[MS2] hexagonal Na3Bi(0001) slab in #194, 19.3 Å film: electron affinity = 2.70 eV
[r²SCAN] 2H-AlP(10-10) slab, 6.7 Å film: electron affinity = 3.81 eV
[rev-vdW-DF2] HfZrO4 in Pc, (010) surface, 5.2 Å film: electron affinity = 3.60 eV
[LDA] Mg1 O6 Sn5 in #6, 2D slab, 2 layers (remark: doubtful): electron affinity = 3.21 eV
[PBE0@PBE] HfNbNO3 in P21, (100) surface, 9.9 Å film: electron affinity = 3.45 eV
[PBE+D3] ordered Mg0.5Zn0.5Te(11-20) slab in #156, 8.8 Å film: electron affinity = 3.12 eV
[LDA] thortveitite-type In2Ge2O7 in C2/m, (110) surface, 10.5 Å film: electron affinity = 6.25 eV
[GGA-PBE] Hg1 O6 Te1 W1(100) slab in #113, 10.6 Å film: electron affinity = 5.13 eV